Computed values

SrMnF6 (R-3m) / PET-OMat-S (machine-learned potential) / Hill shear modulus 15.18 GPa / modulus of elasticity (Hill average) 41.65 GPa / elastic stiffness constant C11 66.84 GPa / elastic stiffness constant C12 49.49 GPa / elastic stiffness constant C13 35.34 GPa / elastic stiffness constant C33 119.7 GPa